Compound  Space group  Case  Theory  Remark  Result
Hf4SeS3Te4  -  sheet  rSCAN  -  ionization potential 4.8 eV
InZnNiSb  #156  (11-20) facet, 8.5 Å film  PET-OMat-S (machine-learned potential)  -  surface energy 0.7 J/m2
FeBC  P63mc  (10-10) surface, 4.7 Å film  GGA-PBE  doubtful: the cells may differ in a second way, such as a distortion that only some of them made, so their differences needn't come from the stated change  surface energy 1.6 J/m2
AgAuPt2  #10  -  optB88-vdW  -  density of states within about 0.4 eV of the Fermi energy 0.527 states/eV per atom
Nb2Ta2LiNa3O12  #8  -  GGA-PBE  -  mass per unit volume 4.129 g/cm³; mean nearest-neighbour (NN) spacing 1.952 Å; lattice parameter a 13.72 Å; b-axis lattice constant 7.091 Å; c 8.126 Å; angle between the a and c axes of the conventional cell 123.9 °
NiCo2Fe  #123  (110) facet, 3.5 Å film  LDA  -  work function φ 4.7 eV
Ga3P2As  #156  -  GGA-PBEsol  -  lattice parameter a 3.896 Å; c 9.544 Å
LiFeP  P4/nmm  neutral O interstitial, 24-atom cell  GGA-PBE  doubtful: the average over energy may be far from the value at the Fermi level itself, and can even change the other way  density of states within about 0.4 eV of the Fermi energy 0.437 states/eV per atom